Calculated properties

Compound & Symmetry & System & Theory & Remark & Result \\
\hline
rearranged form of fluorinated monoclinic HfO2(-111), with F, after adsorbing 3.1 HF per nm² & - & removal of one surface atom as HfF4(g), 1.31 nm² cell & r2SCAN+rVV10 & not checked against measurements; a rebuilt layer, which a real surface needn't reach; an upper bound & energy of removal at the most favourable site found, using surface ligands where any are needed 2.75 eV \\
reaction Ta(CH3)3Cl2(g) + (CH3)2NNH2(g) → TaN(s) + HCN(g) + H2(g) + 4 CH3(g) + 2 HCl(g) & - & - & optB88-vdW//rev-vdW-DF2 & this method missed its lab check, putting depositions too far uphill & ΔE_rxn (electronic) 6.86 eV; reaction free energy ΔG(T = 200 °C, p_i = 1 bar for each gas) 2.03 eV; reaction free energy ΔG(T = 300 °C, p_i = 1 bar for each gas) 1.21 eV; reaction free energy ΔG(T = 400 °C, p_i = 1 bar for each gas) 0.39 eV \\
elemental silicon & - & interstitial Rh, charge +1, spin 1, about Td symmetry, nucleus: Si with 4 Si at 2.33 to 2.40 Å and 1 Rh at 2.48 Å, 2.48 Å from the atom with the most spin, mean of 4 alike & r2SCAN on HSE06 geometries & the isotropic part lacks core polarization & ²⁹Si isotropic hyperfine coupling constant -17.3 MHz; ²⁹Si anisotropic hyperfine parameter b (with A∥ = a + 2b) 4.05 MHz \\
pristine (111) facet of Ir & - & ordered monolayer of the amine C8H19N (R-NH2 → RNH2*, R = octyl), 5.24 molecules per nm², 1 per cell & BEEF-vdW on rev-vdW-DF2 geometries & not checked against measurements; a thicker slab probably binds a little more strongly & per-molecule reaction energy ΔE_r (from the uncoated surface and gaseous reactant, ΔE_r < 0 favorable) -1.08 eV \\
the reaction RuCl2(CO)3* → RuCl(CO)3* + Cl* on Ru(0001) precovered with 3.9 CH3 per nm² & - & 1.02 nm² cell & harmonic transition-state theory on RPBE//rev-vdW-DF2 & may be too fast, as any rise to the separated fragments isn't counted & log10 of the reactive uptake coefficient at 300 °C, excluding site blocking by the layer 0.0 \\
gallium monophosphide & - & P-site N next to P-site O, charge +1, atom: N with 4 Ga at 1.96 to 2.09 Å, part of the defect & HSE06 ΔSCF on r2SCAN geometries & such values missed their lab check; one k-point can split like atoms by about 0.3 eV & N 1s BE shift referenced to the nitrogen-on-phosphorus defect with charge 0 0.45 eV \\
gaseous RuH2Cl2 & - & name: dichlorodihydridoruthenium & G0W0@ωB97X-D3(BJ)//ωB97X-D3(BJ) & not checked against measurements & ionization energy of occupied level 13, counted from the highest, degenerate levels grouped 14.9 eV; ionization energy of occupied level 14, counted from the highest, degenerate levels grouped 24.7 eV; ionization energy of occupied level 15, counted from the highest, degenerate levels grouped 25.2 eV \\
protolysis of cyclopentadienyl(nitrosyl)nickel by CH3OH in the gas phase, giving Ni(CH3O)(NO) and cyclopentadiene & - & - & ωB97X-D3(BJ) & - & interatomic distance R(H-C) of the newly created bond in the second product 1.11 Å; Mayer bond order of the second product's new hydrogen–carbon bond 0.92 \\
a free-standing (100) film of 6 cation layers cut from polar orthorhombic (Pca21) ZrO2 & - & polar axis c, 1×2 cell, bare, doped with 1 Be for Zr and 1 O vacancy per 51 Å² cell, dopants in the middle layers & r2SCAN+rVV10 & not checked against measurements; the doped film is only metastable; the k-mesh can miss a band edge & ionisation energy I measured to the upper of the slab's two vacuum levels 7.58 eV; IE (lower-E_vac face) 7.37 eV; depth of the conduction band minimum below the higher of the two surface vacuum levels 3.77 eV; electron affinity (EA) on the lower-vacuum-level side 3.56 eV; calculated electronic band gap (counting any surface states) 3.8 eV \\
bare bixbyite Y2O3(111) & - & surface Y atom (bonded to 5 O, and to Cl of the adsorbate; 1.1 Å below the adsorbate-free surface's top heavy atom; Y-O 2.17 to 2.31 Å, Y-adsorbate Cl 2.74 Å; one of 4 alike) beside reacted HfCl4 (split into Cl3Hf (on O and Y) and Cl (on Y)), coverage 0.52 per nm² & PBEsol ΔSCF on r2SCAN+rVV10 geometries & its lab check passed, but had no case like this; other products may be lower; less sure for a transition metal in a compound & Y 3d5/2 relative binding energy (substrate line set to zero) 0.07 eV \\
SiH3CH3* → SiH2CH3* + H* on Si-terminated C54-TiSi2(111) with 8.8 Br/nm² preadsorbed & - & 1.36 nm² cell & rev-vdW-DF2 & this method missed its lab check on clean surfaces' barriers; the layer has a lower arrangement that the search missed; the surface itself rearranges; the search may have missed a lower arrangement of the layer; may include a further rebuilding of the surface; the layer is metastable & energy of the activated complex relative to the reactant in the gas phase 0.70 eV \\
one Cl atom on free-standing pristine monolayer 1H-MoS2 & - & - & r2SCAN+rVV10 & r2SCAN+rVV10 missed the one such barrier measured; bonds of the sheet break open; new bonds form within the sheet; the atom probably desorbs more easily than it passes & penetration barrier through the sheet from the landing site 7.90 eV \\
a shorted capacitor of wurtzite Ga0.67Sc0.33N (0001) between B-ended TiB2(0001) electrodes & - & 8 cation planes thick, ordered alloy with zigzag chains of the rarer cation, AlB2-type TiB2 strained to fit the film, single domain, planes counted from the interface that the polarization points away from & r2SCAN+rVV10 & not checked against measurements; the electrode is strained by up to 5.3%; an electrode reconstructed; an interface reacted & polar cation–anion offset (out of plane, cation plane no. 1) 1.27 Å; polar cation–anion offset (out of plane, cation plane no. 2) 0.59 Å; polar cation–anion offset (out of plane, cation plane no. 3) 0.61 Å; polar cation–anion offset (out of plane, cation plane no. 4) 0.61 Å; polar cation–anion offset (out of plane, cation plane no. 5) 0.60 Å; polar cation–anion offset (out of plane, cation plane no. 6) 0.60 Å \\
gallium monoarsenide & F-43m, no. 216 & ordered alloy with Bi substituting for 1 of 8 As atoms, neutral Ga8As7Bi cell of symmetry F-43m, in tension along [111], other stresses relaxed & r²SCAN & - & minimum Ga–As distance at maximum stress among atoms that are neighbors in the unstrained crystal 2.47 Å; largest separation of initially neighbouring gallium and arsenic atoms at the highest stress reached 2.97 Å; minimum Ga–Bi distance at maximum stress among atoms that are neighbors in the unstrained crystal 2.67 Å; largest separation of initially neighbouring gallium and bismuth atoms at the highest stress reached 2.89 Å \\
bare anatase TiO2(101) & - & ligand transfer O* + CF4 → O-CF3* + F*, which hands F to a top Ti atom (originally bonded to 5 O), 1.55 nm² cell & r2SCAN+rVV10 & - & interatomic F-Ti distance in the activated complex (bond made by the reaction) 1.94 Å; interatomic C-O distance in the activated complex (bond made by the reaction) 2.14 Å; r(C-F) at the TS, bond broken 2.03 Å; lower bound on the imaginary-mode wavenumber of the transition state 355 cm^-1 \\
Ar diffusion within the Σ5 symmetric tilt grain boundary with (210) boundary plane and [001] tilt axis in fcc Rh & - & - & PBEsol & the same calculation in r2SCAN missed its lab check; may depend on the cell's width & activation energy difference relative to bulk diffusion, along the easiest direction -0.78 eV; activation energy in the easiest direction minus the bulk value, plus the segregation energy -2.87 eV \\